Simulation summary

compound  symmetry  system  method  remark  result  experimental value
Al2WTi3C2  P3m1, No. 156  -  PBEsol  -  DOS within ~0.2 eV of EF 0.355 states/eV per atom; arithmetic mean of the Voigt and Reuss shear moduli 128.6 GPa; Young's modulus E in the Hill approximation 306.9 GPa; c11 341.6 GPa; c12 78.10 GPa; c13 88.64 GPa  -
OsOCl2  Immm, No. 71  N replacing O, 1 in 9  rVV10  doubtful  energy of substitution 1.9 eV  -
Sc4Ir2Rh  R-3m  -  PET-OMat-S (machine-learned potential)  -  volume per atom 19 Å³ per atom  -
AlAuNiHf  P-3m1, No. 164  (10-10)-oriented surface, 11.0 Å film  r2SCAN  -  mean distance to the closest neighbouring atom 2.521 Å; distance between the top and bottom atomic planes of the slab 9.744 Å; smallest interatomic separation 2.431 Å  -
Zr5NbC5  C2/m  Mo substituting for Zr (site 1 of 3), 1 in 15  r2SCAN  -  DOS within ~0.4 eV of EF 0.338 states/eV per atom  -
ordered IrIn0.2Al0.8  P4/mmm, No. 123  Cd replacing In, 1 in 4  PBEsol  -  DOS within ~0.4 eV of EF 0.229 states/eV per atom  -
RhIr2Cr  Amm2, No. 38  neutral interstitial H atom, 32-atom cell, from the pure elements  r2SCAN  -  defect formation energy 0.4 eV  -
Ni3Pd2PtFe4  P4mm, No. 99  (110)-oriented surface, 5.5 Å film  PBEsol  -  surface energy 2.3 J/m²  -
β1-AlCu3  Fm-3m, No. 225  Zn replacing Cu (next to 8 Cu), 16.7% Zn  r2SCAN  -  DOS within ~0.4 eV of EF 0.212 states/eV per atom  -
ordered In0.25Ga0.25Al0.5N  P-42c, No. 112  neutral Ga monovacancy, 32-atom cell  r2SCAN  -  total spin magnetic moment of the cell 1 μB; highest spin moment of any atom 0.206 μB  -
SiSb2Te4  R-3m, No. 166  freestanding sheet, 2 layers  rev-vdW-DF2  -  IP 4.6 eV  -
SrAuBi  F-43m  neutral Au vacancy, 24-atom cell, from the pure elements  GAM  -  defect formation energy 0.3 eV  -
InSb  P3m1  Sc substituting for In, 1 in 18  r2SCAN  -  a 4.626 Å; unit cell dimension c 7.609 Å; average nearest-neighbor distance at the 4-coordinate dopant site 2.842 Å; volume change per atom 0.159 %  -
RaCd2P2  P-3m1  -  r2SCAN  -  hole effective mass (harmonic mean over directions) 0.191 m₀  -
AlCuNi2  I4/mmm, No. 139  -  MACE-MPA-0 (machine-learned potential)  -  volume per atom 12 Å³ per atom  -
SiBiTe3  P-31m, No. 162  freestanding sheet, 1 layer  rVV10  -  cleavage energy Ecl 0.3 J/m²  -
InBi3Te4  I4/mmm  -  PBEsol  -  volume per atom 32 Å³ per atom  -
Nb9Mo7  Pm-3m  W substituting for Nb (next to 8 Nb), 1 in 18  PET-MAD-S 1.6 (machine-learned potential)  -  energy of substitution 0.0 eV  -
W2AgLaO8  I-4, No. 82  -  r2SCAN  doubtful  hole effective mass (harmonic mean over directions) 6.329 m₀  -
Sc6Sn2O  P-3m1  (0001) surface, 20.4 Å film  PBEsol  -  DOS within ~0.2 eV of EF 1.248 states/eV per atom  -
AuFrI2Cl  I4/mmm, No. 139  (100)-oriented surface, 12.2 Å film  HISS  -  IP 6.8 eV  -
LaTiIr2Ga  I-4m2  -  PBEsol  -  volume per atom 19 Å³ per atom  -
Cu2SiS3  Imm2, No. 44  -  r2SCAN  -  compression modulus 89 GPa  -
NiY6Sb2  P-62m, No. 189  neutral Y monovacancy (11-fold site), 27-atom cell  HSE06  doubtful  total spin magnetic moment of the cell 9.535 μB  -
ZrCaTeO6  P312, No. 149  N replacing O, 1 in 18  PBEsol  -  energy of substitution 5.0 eV  -
Nb3Au2  I4/mmm  -  rev-vdW-DF2  -  DOS within ~0.4 eV of EF 0.671 states/eV per atom  -
ordered GeS0.5Se0.5  P3m1, No. 156  neutral Se monovacancy (site 3 of 3), 48-atom cell, from the pure elements  r2SCAN  doubtful: it includes the strain energy of another functional's geometry  defect formation energy 2.2 eV  -
AlPtSr2  R3m, No. 160  (11-20)-oriented surface, 4.3 Å film  HSE06  -  computed VBM–CBM gap 0.0 eV  -
Zn6Cu5  Immm, No. 71  -  PBEsol  without LO-TO splitting  maximum zone-center phonon frequency (no LO-TO splitting) 243 cm⁻¹  -
Y2Au2Bi  P4/mbm  -  rev-vdW-DF2  -  DOS within ~0.2 eV of EF 0.583 states/eV per atom  -
ZnSe  P42/mnm, No. 136  (001)-oriented surface, 12.0 Å film  HSE06  -  computed minimum direct band gap 2.919 eV  ZnSe (F-43m): band gap = 2.7 eV (p-type)
GaAlHgTe2Se2  P1, No. 1  -  r2SCAN  -  mass density 5.696 g/cc; mean distance to the closest neighbouring atom 2.520 Å; a 5.981 Å; cell length b 6.061 Å; unit cell dimension c 7.029 Å; average distance d_avg from Ga to the 4 nearest atoms 2.537 Å  -